Computed values

Crystal; Space group; System; Theory; Remark; Surface energy [J/m²]
Ta3Co20B6; Fm-3m; (111) surface; r²SCAN; -; 2.63
Y3Zr2Sn3(10-10); #193; -; r²SCAN; -; 1.32
lanthanum diselenide(100); #14; -; r2SCAN+rVV10; -; 0.65
Ba3O2(O2); #186; (11-20) surface plane; r²SCAN; -; 0.48
HfCoGe(101); #62; -; r²SCAN; -; 1.91
Rb7SrCe3GdS12(131); #3; -; r2SCAN+rVV10; -; 0.44
MgInAs(012); #11; -; r²SCAN; -; 0.38
niobium iron antimonide half-Heusler(110); -; spin-unpolarized; r²SCAN; -; 2.12
Sb(SeO3)F3(0001); #166; -; r2SCAN+rVV10; perhaps lowered by a distortion; 0.09
cinnabar-type mercury(II) telluride(10-12); -; -; r2SCAN+rVV10; -; 0.32
TaNbWOs(110); #216; -; r²SCAN; -; 3.13
SnSiO4; Cmcm; (112) surface; PBEsol; -; 0.94